dissociation of adsorbed NH3 into adsorbed NH2 and H on CO-precovered Ir(111) (7.8 CO per nm²), A = 1.03 nm²
functional: optB88-vdW//rev-vdW-DF2
remark: not checked against measurements; the layer rearranges into a higher form than its reference, and a lower one may exist
reaction energy (each species adsorbed separately): 0.43 eV

amorphous Sc2O3, one Ne atom
functional: r2SCAN on r2SCAN+rVV10 geometries
remark: not checked against measurements; a learned potential made the glass
solution energy at the lowest site (from the free gas, negative if bound, median over 5 cells): 0.91 eV